First-principles data

HfZr2TiO8 (#121) by rev-vdW-DF2 (remark: doubtful: it includes the strain energy of another functional's geometry) → E_mix (ref. HfZr3O8 and HfTi3O8, both I-42m) -20.96 meV per atom